LDA run on BaZn2AlGe (I4mm), (100) surface, 13.3 Å film finished: work function = 2.95 eV
r²SCAN run on MgCdTe2 (Cm) finished: mean interatomic distance between tellurium and its 4 nearest neighbouring atoms = 2.818 Å
LDA run on AgPdSrBa(110) slab (F-43m), 13.5 Å thick layer finished: DOS near EF (about ±0.2 eV) = 0.611 states/eV per atom
PBEsol run on CsRbCd2P2 (P-3m1) finished: lowest Γ-point phonon frequency excluding acoustic modes (imaginary reported as negative) = 43.36 cm⁻¹
r²SCAN run on CaMg2LaAg4 (R-3m) finished: DOS near EF (about ±0.4 eV) = 0.539 states/eV per atom
OFR2 run on Ni (Fm-3m), Cr substituting for Ni, 1 in 27 (remark: doubtful) finished: net magnetic moment of the simulation cell (spin only) = 17.91 μB
MACE-MPA-0 (machine-learned potential) run on ordered MnP0.5As0.5 (Pmn2_1) finished: VRH shear modulus G = 97.81 GPa, Hill Young's modulus EH = 228.4 GPa, polycrystalline Poisson's ratio ν (Hill average) = 0.168, longitudinal sound velocity vl (polycrystalline) = 5.948 km/s, speed of sound (shear waves, polycrystal) = 3.758 km/s, Debye temperature (elastic) = 524.5 K
PBEsol run on AgSn5 (Cmmm), (100) surface, 7.5 Å film (remark: doubtful) finished: DOS near EF (about ±0.2 eV) = 0.589 states/eV per atom